| Compound | Symmetry | Method | Formation energy [eV/atom] |
|---|---|---|---|
| As2Te6Cl4 | C2 | r²SCAN+D4 | -0.34 |